Calculated properties

Formula; Case; Method; Remark; Result
thermal atomic layer deposition of nickel on Ni(111) from bis(cyclopentadienyl)nickel, then CH3CH2I, then H2; doses: 10 Pa for 2 s then 100 Pa for 10 s then 100 Pa for 10 s, with 5 s purges; a mean-field microkinetic model on optB88-vdW//rev-vdW-DF2 (worse than guessing on published processes); "this model missed its lab check; the model has no sink for the precursor's carbon, so any that stays limits growth; self-limited growth, with solid C favoured"; net Ni growth per cycle (200 °C) 0.34 atoms/nm²
thermal ALD of NiSi from sequential Ni(CH2CHCH2)2 and then SiH2I2 pulses on mixed Ni/Si-terminated NiSi(010) (b < a < c axis setting); doses: 10 Pa for 2 s then 100 Pa for 10 s, with 5 s purges; a mean-field microkinetic model on r²SCAN+rVV10//rev-vdW-DF2 (worse than guessing on published processes); "this model missed its lab check; growth from the precursor alone may be false; the precursor already loosens a ligand as it lands; the model has no sink for the precursor's carbon, so any that stays limits growth; some by-products' volatility is assumed; saturation is unsure, as dense layers rebuild the surface; unlimited, CVD-like growth from an endless supply of gas, off the film's composition, with solid C favoured"; "net Ni growth per cycle (300 °C) 9.6 atoms/nm²; net Si growth per cycle (300 °C) 19 atoms/nm²; net Ni growth per cycle (400 °C) 2200 atoms/nm²; net Si growth per cycle (400 °C) 66 atoms/nm²"
thermal ALD of Ni2Si on Ni-terminated δ-Ni2Si(100) (axes b < a < c) from Ni(dmap)2, then SiH3CH3; doses: 10 Pa for 2 s then 100 Pa for 10 s, with 5 s purges, dmap: 1-dimethylamino-2-propoxide; a mean-field microkinetic model on optB88-vdW//rev-vdW-DF2 (worse than guessing on published processes); "this model missed its lab check; growth from the precursor alone may be false; the model has no sink for the precursor's carbon, so any that stays limits growth; saturation is unsure, as dense layers rebuild the surface; no growth of Ni2Si, with solid C favoured; that may be false, as this functional puts deposition too far uphill; not yet steady"; "net Ni growth per cycle (400 °C) 0.011 atoms/nm²; net Si growth per cycle (400 °C) 0.021 atoms/nm²"